Simulation summary

| Crystal | Symmetry | Method | Remark | Result |
|---|---|---|---|---|
| orthorhombic Pd<sub>2</sub>Pt<sub>7</sub>GaSb<sub>2</sub> | Cmmm | r2SCAN | - | states at Fermi level with spin-orbit coupling 0.68 per eV per atom |
| orthorhombic MnIn<sub>2</sub>O<sub>5</sub> | Pnma | r2SCAN+U | - | volume 11.4 Å³/atom |
| CdAlSbS | R3m | HSE06 | - | calculated band gap 1.05 eV |
| RaSbO2Cl | Cmcm | r2SCAN | - | field gradient Vzz (Ra) -2.70 ×10²¹ V/m²; field gradient's asymmetry (Ra) 0.64; field gradient Vzz (Sb) -29.8 ×10²¹ V/m²; field gradient's asymmetry (Sb) 0.29; quadrupole coupling size (Sb) 392 MHz; highest NQR line (Sb) 116 MHz |
| Au5Cd8 | I-43m | r2SCAN | - | mean Bader charge (Au) -0.59 e; mean Bader charge (Cd) 0.37 e |
| Nb5W2 | I4/mmm | r2SCAN | - | resistivity times mean free path along worst axis 8.87 ×10⁻¹⁶ Ω m² |
| orthorhombic CrFe<sub>2</sub>AlB<sub>4</sub> | Pmmm | r2SCAN | - | density 5.69 g/cm³ |
| orthorhombic MgHg<sub>3</sub>Te<sub>4</sub> | Pmn2<sub>1</sub> | r2SCAN+rVV10 shifted to the HSE06 gap | - | refractive index at 589 nm (along a) 3.37; refractive index at 589 nm (along b) 3.34; refractive index at 589 nm (along c) 3.30 |
| cubic ScFe<sub>4</sub>Zn | F-43m | r2SCAN | - | volume 13.9 Å³/atom |
| monoclinic TlGaBr<sub>3</sub> | P2<sub>1</sub>/c | r2SCAN+rVV10 | - | nearest neighbours (Ga–Br) 2.38 Å; nearest neighbours (Ga–Ga) 2.38 Å; nearest neighbours (Tl–Br) 3.30 Å |
| monoclinic Mn<sub>2</sub>Co<sub>2</sub>Al<sub>7</sub> | C2/m | r2SCAN | - | magnetic moment 0.00 μB/atom |
| monoclinic Ca<sub>3</sub>ZnCoO<sub>6</sub> | C2/c | r2SCAN+U | - | magnetic moment 0.00 μB/atom |
| RbLi2Br2Cl | Cmcm | r2SCAN+rVV10 | - | electrons per atom (filled shells, Rb 4p) 6.0; band centre from the valence band top (filled shells, Rb 4p) -9.08 eV; electrons per atom (filled shells, Br 4p) 5.7; band centre from the valence band top (filled shells, Br 4p) -0.75 eV; electrons per atom (filled shells, Cl 3p) 5.8; band centre from the valence band top (filled shells, Cl 3p) -2.07 eV |
| tetragonal AgCl<sub>2</sub>F<sub>2</sub> | P4/mbm | r2SCAN+rVV10 | - | mean Bader charge (Ag) 1.23 e; mean Bader charge (Cl) 0.01 e; mean Bader charge (F) -0.63 e |
| tetragonal PtCu<sub>2</sub> | I4<sub>1</sub>/amd | r2SCAN | - | bulk modulus 198 GPa |
| monoclinic IrPt<sub>3</sub>Sn<sub>4</sub> | P2/m | r2SCAN | - | colour CIELAB (L*) 78; colour CIELAB (a*) 2; colour CIELAB (b*) 2; colour CIELAB (C*) 3 |
| cubic K<sub>6</sub>O(AsO<sub>4</sub>)Cl | F-43m | r2SCAN | - | electrons per atom (filled shells, K 3p) 6.0; band centre from the valence band top (filled shells, K 3p) -13.31 eV; electrons per atom (filled shells, As 4s) 0.5; band centre from the valence band top (filled shells, As 4s) -8.73 eV; electrons per atom (filled shells, As 4p) 1.2; band centre from the valence band top (filled shells, As 4p) -5.25 eV |
| monoclinic BiGaO<sub>3</sub> | Cm | r2SCAN | elastically unstable | elastic constant (C44) 28.1 GPa; elastic constant (C55) 68.6 GPa; elastic constant (C66) 23.4 GPa; elastic constant (C15) 32.3 GPa; elastic constant (C25) 24.4 GPa; elastic constant (C35) 27.3 GPa |
| Ta4Nb5Pd2 | P-1 | r2SCAN | - | formation energy -0.08 eV/atom |
| rhombohedral LaCoRh<sub>2</sub>Ga<sub>4</sub> | R-3m | r2SCAN | - | bulk modulus 114 GPa |
| monoclinic Sc<sub>6</sub>PdP<sub>2</sub>Se<sub>3</sub> | C2/m | r2SCAN | - | plasma frequency 2.64 eV; rms Fermi velocity 3.25 ×10⁵ m/s; resistivity times mean free path 24.5 ×10⁻¹⁶ Ω m²; lowest plasma frequency 2.16 eV; highest plasma frequency 3.03 eV; resistivity times mean free path along best axis 20.8 ×10⁻¹⁶ Ω m² |
| cubic Ni<sub>3</sub>CuN | Pm-3m | r2SCAN | - | states at the Fermi level per eV per atom of its element (Ni 3d) 0.83; states at the Fermi level per eV per atom of its element (Cu 3d) 0.075; states at the Fermi level per eV per atom of its element (N 2p) 0.42 |
| rhombohedral SrSc(BO<sub>3</sub>)<sub>2</sub> | R-3 | r2SCAN | - | magnetic moment 0.10 μB/atom |
| rhombohedral CaSc<sub>3</sub>Ni<sub>8</sub> | R3m | r2SCAN | - | unscreened plasma energy of free electrons 3.11 eV; lowest plasmon 9.78 eV; plasmonic quality −ε1/ε2 at 633 nm 0.42; sunlight absorbed by an opaque piece 36 %; daylight through a 10 nm film 23 %; width of hyperbolic range 0.00 eV |